Compound & System & Functional & Remark & Result \\
\hline
the second transition state in the aqueous cleavage of the Ga-O bond of Ga(OH)2(H2O)-OSn(OH)3 (a cluster model of an oxide of In, Ga, Zn or Sn, such as IGZO or ITO) by HCl & 3 further explicit waters, etchant at 1 mol/L, its parts already together, a path on which the metal first binds the new group; at this point: Ga-O breaks & B3LYP-D4/C-PCM & the vibrations don't confirm a saddle & Ga-O distance (bond to the leaving group) 2.923 Å; magnitude of the imaginary frequency 28 cm-1 \\
transition state in the aqueous cleavage of the Ga-O bond of Ga(OH)2(H2O)-OGa(OH)2(H2O) (a cluster model of Ga2O3) by water & 3 further explicit waters, in pure water, hydrolysis; at this point: Ga-O breaks & B3LYP-D4/C-PCM & - & Ga-O distance (bond to the leaving group) 2.584 Å; magnitude of the imaginary frequency 131 cm-1 \\
gaseous Ga(OH)3⁻ & doublet, anion of: trihydroxogallium & ωB97X-D3(BJ) & - & Ga-O distance (center to ligand) 1.883 Å; O-Ga-O angle 107 degrees \\
gas-phase reaction GaF$_3$ + CH$_3$OH → Ga(CH$_3$O)F$_2$ + HF & - & ωB97X-D3(BJ) & - & Ga-O distance (new bond in the first product) 1.75 Å; Ga-O Mayer bond order (new bond in the first product) 1.18; Hirshfeld charge on the Ga in the first product 0.77 e; H-F distance (new bond in the second product) 0.93 Å; H-F Mayer bond order (new bond in the second product) 0.97 \\
second intermediate in the aqueous cleavage of the Ga-O bond of Ga(OH)2(H2O)-OGa(OH)2(H2O) (a cluster model of Ga2O3) by HF2⁻ with NH4⁺ & 3 further explicit waters, etchant at 1 mol/L, its parts already together, a path on which the metal first binds the new group; at this point: with the bond whole and a new group other than water on the metal & B3LYP-D4/C-PCM & - & Ga-O distance (bond to the leaving group) 1.911 Å \\
first transition state in the aqueous cleavage of the Ga-O bond of Ga(OH)2(H2O)-OGa(OH)2(H2O) (a cluster model of Ga2O3) by HF2⁻ with NH4⁺ & 3 further explicit waters, etchant at 1 mol/L, its parts already together, a path on which the metal first binds the new group; at this point: Ga-F forms & B3LYP-D4/C-PCM & - & Ga-O distance (bond to the leaving group) 1.903 Å; magnitude of the imaginary frequency 108 cm-1; Ga-F distance (forming bond) 2.488 Å; angle between the forming bond and the bond to the leaving group 82 degrees \\
the transition state in the aqueous cleavage of the Ga-O bond of Ga(OH)2(H2O)-OGa(OH)2(H2O) (a cluster model of Ga2O3) by water (helped by NH3) & 3 further explicit waters, etchant at 1 mol/L, hydrolysis; at this point: Ga-O breaks & B3LYP-D4/C-PCM & - & Ga-O distance (bond to the leaving group) 2.590 Å; magnitude of the imaginary frequency 90 cm-1 \\
first intermediate in the aqueous cleavage of the Ga-O bond of Ga(OH)2(H2O)-OSn(OH)3 (a cluster model of an oxide of In, Ga, Zn or Sn, such as IGZO or ITO) by oxalic acid & 3 further explicit waters, etchant at 1 mol/L, a path on which the metal first binds the new group; at this point: with the bond whole and a new group other than water on the metal & B3LYP-D4/C-PCM & - & Ga-O distance (bond to the leaving group) 1.922 Å \\